Simulation summary

Task: estimate the r2SCAN result for the (110) surface of Al12Pb (I4/mmm).
Answer: E_ad of O using r²SCAN -1.877 eV

Q: What does r2SCAN give for the (110) facet of Ba2AuScO4 (P4/mmm, no. 123)?
A: The surface energy per unit area is 0.85 J/m^2.

Task: estimate the r2SCAN result for HfZr3O (Pm-3m, no. 221).
Answer: surface energy of the most stable facet and termination 1.42 J/m^2 and Φ (lowest-energy face, lowest-energy termination) 2.90 eV

Q: What does r2SCAN give for Ge3Te4 (R-3m, no. 166)?
A: The magnetic moment is 0.00 μB per atom.

Task: estimate the r2SCAN result for LiPbI3 (P21/m).
Answer: magnetic moment 0.00 μB per atom

Q: What does r2SCAN+U+rVV10 give for MgCrTi(PO4)3 (R3c, no. 161)?
A: The formation energy from the elements is -2.72 eV atom⁻¹.

Task: estimate the r2SCAN result for a dilute Cu solute in Ru15CuB24 (P3m1, no. 156).
Answer: enthalpy of solution of the dopant 2.08 eV, E_sol(dopant) at the solubility limit 2.08 eV, ΔV per solute atom -0.7 Å3 and binding energy E_bind between a dopant atom and a vacancy 0.30 eV

Task: estimate the HSE06 result for CaMnSiO4 (Pnma).
Answer: max. atomic moment 4.26 Bohr magnetons, magnetisation μ_0M 0.00 T and E(lowest non-FM order) − E(FM) -8 meV per magnetic atom